HSE06 ΔSCF on r2SCAN+rVV10 geometries gives a Cl atom (bonded to Mo; 4.0 Å above the adsorbate-free surface's top heavy atom) of intact adsorbed MoOCl4 on bare monoclinic HfO2(-111) (coverage 0.76 per nm²) (remark: not checked against measurements; less sure, as electrons probably drifted into a level that the hole pulls down) a Cl 2p3/2 core-electron binding energy shift (ΔCEBE) relative to Cl bound to Mo in an isolated MoOCl₄ molecule of -1.92 eV.